crystal  space group  system  theory  result
SiGe  Imm2  -  DFT-r2SCAN  unit-cell edge length a 3.919 Å; unit cell dimension b 6.778 Å; unit-cell edge length c 6.785 Å; ρ 3.712 g/cm³; mean nearest-neighbour distance 2.378 Å; shortest Ge–neighbor distance in the first coordination shell 2.388 Å
CaRh$_{2}$AlSi  I4mm  P = 5 GPa  DFT-r2SCAN  unit-cell edge length a 4.128 Å; unit-cell edge length c 9.850 Å; ρ 5.955 g/cm³; mean nearest-neighbour distance 2.514 Å; ⟨d$_{NN}$⟩ (Al site, 5-fold coordination) 2.450 Å
Nb$_{3}$WAl$_{2}$  P4/mmm  -  DFT-r2SCAN  unit-cell edge length a 3.374 Å; unit-cell edge length c 8.832 Å; ρ 8.530 g/cm³; mean nearest-neighbour distance 2.798 Å; average distance from Nb to its 8 nearest neighbors 2.803 Å
Pb$_{5}$S$_{3}$Se$_{2}$  R-3m  -  DFT-PBEsol  unit-cell edge length a 4.229 Å; unit-cell edge length c 51.79 Å; ρ 8.011 g/cm³; mean nearest-neighbour distance 2.982 Å
TiTa$_{3}$  C2/m  -  DFT-PBEsol  unit-cell edge length a 5.666 Å; unit cell dimension b 9.180 Å; unit-cell edge length c 3.270 Å; ρ 14.13 g/cm³; mean nearest-neighbour distance 2.807 Å; average distance from Ta to its 8 nearest neighbors 2.822 Å
SiC$_{2}$N$_{4}$  Pn-3m  -  DFT-HSE06  unit-cell edge length a 6.636 Å; ρ 1.229 g/cm³; mean nearest-neighbour distance 1.266 Å
Rh$_{10}$SnPb  C2/m  -2% strain applied along the [100] axis  DFT-r2SCAN  unit-cell edge length a 7.629 Å; unit cell dimension b 7.877 Å; unit-cell edge length c 6.207 Å; ρ 12.68 g/cm³; mean nearest-neighbour distance 2.676 Å; shortest Rh–neighbor distance in the first coordination shell 2.617 Å
InAlN$_{2}$  R-3m  P = 6 GPa  DFT-r2SCAN  unit-cell edge length a 3.050 Å; unit-cell edge length c 15.16 Å; ρ 6.927 g/cm³; mean nearest-neighbour distance 2.122 Å; shortest Al–neighbor distance in the first coordination shell 2.073 Å; longest Al–neighbour distance in the first coordination sphere 2.073 Å
BaSr$_{2}$NiO$_{4}$  C2/c  -  DFT-HSE06  unit-cell edge length a 11.56 Å; unit cell dimension b 7.644 Å; unit-cell edge length c 6.769 Å; ρ 5.474 g/cm³; mean nearest-neighbour distance 2.214 Å; interaxial angle β in the conventional cell 118.0 degrees
Zn$_{2}$OSe  I-42d  -  DFT-r2SCAN  unit-cell edge length a 5.092 Å; unit-cell edge length c 10.13 Å; ρ 5.710 g/cm³; mean nearest-neighbour distance 2.114 Å
Pt$_{2}$AgGa  Fmmm  -  DFT-r2SCAN  unit-cell edge length a 5.794 Å; unit cell dimension b 5.795 Å; unit-cell edge length c 7.310 Å; ρ 15.37 g/cm³; mean nearest-neighbour distance 2.745 Å; average distance from Ag to its 12 nearest neighbors 2.796 Å
Sc$_{3}$HfZr$_{2}$Ni$_{6}$  C2/m  ε$_{biax}$ = +2% in the (001) plane  DFT-r2SCAN  unit-cell edge length a 9.214 Å; unit cell dimension b 6.424 Å; unit-cell edge length c 6.975 Å; ρ 7.261 g/cm³; mean nearest-neighbour distance 2.664 Å; shortest Hf–neighbor distance in the first coordination shell 2.665 Å